DFT results

compound	symmetry	theory	remark	ΔE_mix vs. Fm-3m BiSe and Fm-3m YSe [meV atom⁻¹]
Y3BiSe4	Pm-3m	DFT (LDA)	doubtful: it includes the strain energy of another functional's geometry	95.53